Computed values

1. Ni3PtCo3Fe (P-4m2), under uniaxial strain of +1.6% in the [001] direction, other dimensions fixed: PBE density of states within about 0.2 eV of the Fermi level 1.017 states/eV per atom, spin polarisation near the Fermi level -64.62 %, largest spin moment on one atom 2.716 μB